Computed values

According to r²SCAN, monoclinic MgGa<sub>2</sub>Al<sub>6</sub> in C2/m has an interband contribution to ε<sub>2</sub> at 0.5 eV of 260, an interband contribution to ε<sub>2</sub> at 0.75 eV of 117, an interband contribution to ε<sub>2</sub> at 1 eV of 62, an interband contribution to ε<sub>2</sub> at 1.25 eV of 42, an interband contribution to ε<sub>2</sub> at 1.5 eV of 38 and an interband contribution to ε<sub>2</sub> at 2 eV of 27.
At the r²SCAN level, Ba2Rh3AuSn4 in P-4m2 shows an interband contribution to ε<sub>2</sub> at 3 eV of 6.4 and an interband contribution to ε<sub>2</sub> at 5 eV of 6.3.
At the r²SCAN+rVV10 level, C16H8Cl3Cu2N4S4Se4 in P-1 shows an interband contribution to ε<sub>2</sub> at 0.5 eV of 0.74, an interband contribution to ε<sub>2</sub> at 0.75 eV of 0.41, an interband contribution to ε<sub>2</sub> at 1 eV of 0.43, an interband contribution to ε<sub>2</sub> at 1.25 eV of 1.8, an interband contribution to ε<sub>2</sub> at 1.5 eV of 2.0 and an interband contribution to ε<sub>2</sub> at 2 eV of 2.0.
At the r²SCAN level, P1 Sc4 Si1 Te2 in P2/m shows an interband contribution to ε<sub>2</sub> at 3 eV of 11 and an interband contribution to ε<sub>2</sub> at 5 eV of 8.3.
According to r²SCAN, cubic VMnIrAl in F-43m has an interband contribution to ε<sub>2</sub> at 3 eV of 33 and an interband contribution to ε<sub>2</sub> at 5 eV of 11.
According to r²SCAN, orthorhombic Sc<sub>6</sub>Ru<sub>5</sub>Ge in Immm has an interband contribution to ε<sub>2</sub> at 3 eV of 15 and an interband contribution to ε<sub>2</sub> at 5 eV of 12.
According to r²SCAN, Pd8Ga2P in P4/mmm has an interband contribution to ε<sub>2</sub> at 3 eV of 12 and an interband contribution to ε<sub>2</sub> at 5 eV of 5.7.
According to r²SCAN, Mg6Pt2In in Immm has an interband contribution to ε<sub>2</sub> at 0.5 eV of 135, an interband contribution to ε<sub>2</sub> at 0.75 eV of 59, an interband contribution to ε<sub>2</sub> at 1 eV of 49, an interband contribution to ε<sub>2</sub> at 1.25 eV of 36, an interband contribution to ε<sub>2</sub> at 1.5 eV of 28 and an interband contribution to ε<sub>2</sub> at 2 eV of 15.
According to r²SCAN, LaScPd2Ge2 in P-3m1 has an interband contribution to ε<sub>2</sub> at 0.5 eV of 24, an interband contribution to ε<sub>2</sub> at 0.75 eV of 28, an interband contribution to ε<sub>2</sub> at 1 eV of 19, an interband contribution to ε<sub>2</sub> at 1.25 eV of 12, an interband contribution to ε<sub>2</sub> at 1.5 eV of 11 and an interband contribution to ε<sub>2</sub> at 2 eV of 11.
At the r²SCAN+rVV10 level, La4Pd3Te8 in P-4m2 shows an interband contribution to ε<sub>2</sub> at 0.5 eV of 5.5, an interband contribution to ε<sub>2</sub> at 0.75 eV of 5.2, an interband contribution to ε<sub>2</sub> at 1 eV of 6.6, an interband contribution to ε<sub>2</sub> at 1.25 eV of 5.4, an interband contribution to ε<sub>2</sub> at 1.5 eV of 6.4 and an interband contribution to ε<sub>2</sub> at 2 eV of 13.
At the r²SCAN level, Na2YF6 in P-62m shows an interband contribution to ε<sub>2</sub> at 0.5 eV of 9.8, an interband contribution to ε<sub>2</sub> at 0.75 eV of 7.5, an interband contribution to ε<sub>2</sub> at 1 eV of 4.7, an interband contribution to ε<sub>2</sub> at 1.25 eV of 0.91, an interband contribution to ε<sub>2</sub> at 1.5 eV of 0.34 and an interband contribution to ε<sub>2</sub> at 2 eV of 0.15.
According to r²SCAN, rhombohedral Ce<sub>5</sub>Fe<sub>2</sub>B<sub>6</sub> in R-3m has an interband contribution to ε<sub>2</sub> at 3 eV of 19 and an interband contribution to ε<sub>2</sub> at 5 eV of 7.8.
At the r²SCAN+rVV10 level, rhombohedral MgIn<sub>12</sub>Bi<sub>6</sub> in R-3m shows an interband contribution to ε<sub>2</sub> at 3 eV of 12 and an interband contribution to ε<sub>2</sub> at 5 eV of 2.6.
At the r²SCAN level, FeZn2 in Cmcm shows an interband contribution to ε<sub>2</sub> at 3 eV of 16 and an interband contribution to ε<sub>2</sub> at 5 eV of 10.
At the r²SCAN level, orthorhombic V<sub>4</sub>W<sub>3</sub>Mo in Pmmm shows an interband contribution to ε<sub>2</sub> at 0.5 eV of 40, an interband contribution to ε<sub>2</sub> at 0.75 eV of 29, an interband contribution to ε<sub>2</sub> at 1 eV of 27, an interband contribution to ε<sub>2</sub> at 1.25 eV of 25, an interband contribution to ε<sub>2</sub> at 1.5 eV of 26 and an interband contribution to ε<sub>2</sub> at 2 eV of 25.
At the r²SCAN level, tetragonal BaAl<sub>2</sub>Si<sub>2</sub> in I4/mmm shows an interband contribution to ε<sub>2</sub> at 3 eV of 19 and an interband contribution to ε<sub>2</sub> at 5 eV of 5.9.
According to r²SCAN, trigonal CoNi<sub>2</sub>Sb<sub>6</sub> in P-31m has an interband contribution to ε<sub>2</sub> at 3 eV of 21 and an interband contribution to ε<sub>2</sub> at 5 eV of 6.0.
According to r²SCAN, hexagonal Ti<sub>5</sub>Sn<sub>3</sub>B in P6<sub>3</sub>/mcm has an interband contribution to ε<sub>2</sub> at 3 eV of 13 and an interband contribution to ε<sub>2</sub> at 5 eV of 12.
According to r²SCAN, orthorhombic SrAgIn<sub>2</sub> in Cmcm has an interband contribution to ε<sub>2</sub> at 0.5 eV of 47, an interband contribution to ε<sub>2</sub> at 0.75 eV of 46, an interband contribution to ε<sub>2</sub> at 1 eV of 41, an interband contribution to ε<sub>2</sub> at 1.25 eV of 29, an interband contribution to ε<sub>2</sub> at 1.5 eV of 24 and an interband contribution to ε<sub>2</sub> at 2 eV of 21.
According to r²SCAN, orthorhombic Y<sub>5</sub>Ru<sub>2</sub>In<sub>2</sub> in Cmce has an interband contribution to ε<sub>2</sub> at 0.5 eV of 87, an interband contribution to ε<sub>2</sub> at 0.75 eV of 62, an interband contribution to ε<sub>2</sub> at 1 eV of 42, an interband contribution to ε<sub>2</sub> at 1.25 eV of 36, an interband contribution to ε<sub>2</sub> at 1.5 eV of 28 and an interband contribution to ε<sub>2</sub> at 2 eV of 17.
At the r²SCAN level, La2MgFeC in P4/mmm shows an interband contribution to ε<sub>2</sub> at 3 eV of 9.8 and an interband contribution to ε<sub>2</sub> at 5 eV of 5.2.
According to r²SCAN, orthorhombic Sc<sub>2</sub>C in Cmcm has an interband contribution to ε<sub>2</sub> at 3 eV of 8.3 and an interband contribution to ε<sub>2</sub> at 5 eV of 7.0.
At the r²SCAN level, hexagonal Ni<sub>6</sub>RhIr in P-6m2 shows an interband contribution to ε<sub>2</sub> at 3 eV of 14 and an interband contribution to ε<sub>2</sub> at 5 eV of 5.0.
According to r²SCAN+rVV10, TiW2Se2S4 in P3m1 has an interband contribution to ε<sub>2</sub> at 0.5 eV of 8.6, an interband contribution to ε<sub>2</sub> at 0.75 eV of 8.3, an interband contribution to ε<sub>2</sub> at 1 eV of 3.3, an interband contribution to ε<sub>2</sub> at 1.25 eV of 3.0, an interband contribution to ε<sub>2</sub> at 1.5 eV of 3.8 and an interband contribution to ε<sub>2</sub> at 2 eV of 3.7.